Calculated properties

[rev-vdW-DF2//r2SCAN+rVV10] α-cristobalite SiO2(101) with 4.9 single silanols per nm², reaction O-H* + SnBr4 → O-SnBr3* + HBr (first ligand exchange), 1.63 nm² cell (remark: not checked against measurements): E_ads before reaction (negative = bound) = -0.51 eV, E_rxn (non-interacting reactants to non-interacting products) = 0.52 eV, energy of the separated products relative to the separated reactants for the best site identified = 0.41 eV, energy of the adsorbed products relative to the separated reactants, prior to desorption = 0.03 eV, desorption energy of the gas-phase product = 0.49 eV
[HSE06-D3(BJ)//r2SCAN+rVV10] bare Ge(111)-(2×2) surface with adatoms, reaction SnCl4(g) → SnCl3* + Cl* (dissociative adsorption; SnCl3 goes to the Ge rest atom and Cl to the Ge adatom) at an adatom and the nearest rest atom (bare Ge and bare Ge), lateral cell area of 1.66 nm² (remark: not checked against measurements): reactant adsorption energy (negative if bound) = -1.46 eV, reaction energy ΔE, separated reactants → product = -2.40 eV